DFT results

crystal	space group	theory	remark	net magnetic moment μ [μB/atom]
rhombohedral Al₂SiC	R3̄m, no. 166	DFT-r2SCAN	-	0.00
monoclinic Sr₄AgO₆	C2/c, no. 15	DFT-r2SCAN	-	0.00
Rb2BeZnP2	Pmma	DFT-r2SCAN	-	0.00
Sc2Hf8Sn2N9	R-3m	DFT-r2SCAN	-	0.00
orthorhombic yttrium hafnate (Y₂Hf₂O₇)	Ama2, no. 40	DFT-HSE06	-	0.00
Y5In4	Pnma	DFT-r2SCAN	-	0.00
tetragonal KSc₂Ta₇C₉	P4/mmm, no. 123	DFT-r2SCAN	the magnetic order is undecided	0.03
cubic barium iron tantalate (Ba₂FeTaO₆)	Fm3̄m, no. 225	DFT-HSE06	-	0.00
triclinic Bi₃HfTiTa₁₁O₃₆	P1, no. 1	r2SCANh	-	0.00
PbGe24Si11O72	P2	DFT-r2SCAN	-	0.00
CrPaO5	P21/c	DFT-r2SCAN	-	0.00
tetragonal LaCo₂Ge₂	I4/mmm, no. 139	DFT-r2SCAN	-	0.00